Calculated properties

Task: estimate the GFN1-xTB (tight binding) result for YTi₃N₄ [Pm3̄m].
Answer: bulk modulus 187 GPa

Task: estimate the PET-OMAD-S (machine-learned potential) result for HfNbSi₂ [Pmc2₁].
Answer: bulk modulus 157 GPa